{"compound": "uncoated NiAl(110) substrate", "system": "ordered monolayer of the thiol C7H8S (R-SH → RS* + ½ H2, R = benzyl), 3.46 × 10¹⁴ molecules/cm², 2 per cell", "method": "rev-vdW-DF2", "remark": "this kind of calculation missed its lab check", "monolayer thickness (from the uncoated surface's top atom to the molecules', not counting H) [Å]": 6.2}
{"compound": "bare tetragonal SrTiO3(001), TiO2-ended", "system": "ordered monolayer of the phosphonic acid C18H39O3P (R-PO(OH)2 → RPO3H* + H*, R = octadecyl, H* on a surface anion), 2.2 molecules per nm², 2 per cell", "method": "rev-vdW-DF2", "remark": "this kind of calculation missed its lab check", "monolayer thickness (from the uncoated surface's top atom to the molecules', not counting H) [Å]": 12.6}